DFT results

compound	system	theory	remark	A_iso(27Al) of the atom with the highest spin population, q = -1 [MHz]
Si dangling bond (backed by three Si) with Al in place of the Si near the interface of SiO2 on Si0.75Ge0.25(001) strained to Si	at a depth of 0.8 Å in the Si0.75Ge0.25 from interface 2	HSE06	one site in one model; this method missed its lab check	224.3